Simulation summary

| formula | system | theory | bulk modulus [GPa] | expt. |
|---|---|---|---|---|
| SeZn | with the lattice vectors of ZnS | DFT-PBEsol | 124 | unstrained SeZn (zincblende, F-43m): bulk modulus 62 GPa (ultrasonic) |
| beta-HgS | - | DFT (r2SCAN) | 58 | HgS (α (cinnabar), P3121): bulk modulus 19.4 GPa (298 K) |